a-InGaZnO₄ cooled at a rate of 3 × 10¹² K/s, Ga atom (bonded to 4 O; 3.51 Å from the defect) at an O vacancy holding two H (charge +2; as one H on metal and a hydroxyl; the missing O was bonded to 1 In, 1 Ga and 2 Zn; nearest metals Ga at 1.9 Å, Zn at 2.1 Å, Zn at 2.5 Å, In at 2.6 Å and Ga at 3.5 Å)
functional: DFT (r2SCAN)
remark: not checked against measurements; a learned potential made the glass; includes a lasting rearrangement of the glass; without the cell's charged background, about 0.2 eV higher per unit of positive charge; with the core hole its sign may differ
initial-state Ga 1s binding-energy shift (relative to its element's mean in the defect-free film): 0.00 eV
initial-state Ga 1s binding-energy shift (relative to the same atom without the defect): 0.28 eV